First-principles data

Calculations on a surface Ga atom (bonded to 3 N, and to F of the adsorbate; 0.1 Å below the adsorbate-free surface's top heavy atom) beside intact adsorbed BF3 on GaN(10-10) (clean surface) (coverage 1.01 per nm²) with r2SCAN ΔSCF on r2SCAN+rVV10 geometries (remark: its lab check passed, but had no case like this; partly dissociated, with a bond stretched by over 18%; its calibration, in a metal, may not carry over) yield a core-level Ga 2p3/2 binding energy (from the vacuum level of the adsorbate-free surface, calibrated to one measured line) of 1122.03 eV.

Calculations on a Ga atom (in ClGa; bonded to Cl, and to 3 Rh of the surface) of reacted GaCl3 (split into ClGa (on Rh) and 2 × Cl (on Rh)) on bare Rh(111) (coverage 1.01 per nm²) with r2SCAN ΔSCF on r2SCAN+rVV10 geometries (remark: its lab check passed, but had no case like this; its calibration, in a metal, may not carry over; other products may be lower) yield a core-level Ga 2p3/2 binding energy (from the Fermi level, calibrated to one measured line) of 1116.41 eV.

Calculations on a Ga atom (in C2H6GaO; bonded to O and C, and to 2 O of the surface) of the adsorbed product of the step O-GaEt2* + H2O → O-GaEt(OH)* + C2H6 (earlier: GaEt3 binds at O-H and loses Et as C2H6) on hydroxylated (-111) surface of monoclinic HfO2 with 2.3 terminal and 2.3 bridging OH groups per nm² (coverage 0.76 per nm²) with PBEsol ΔSCF on r2SCAN+rVV10 geometries (remark: its lab check passed, but had no case like this; its calibration, in a metal, may not carry over; the product may have lower forms) yield a core-level Ga 2p3/2 binding energy (from the vacuum level of the adsorbate-free surface, calibrated to one measured line) of 1122.53 eV.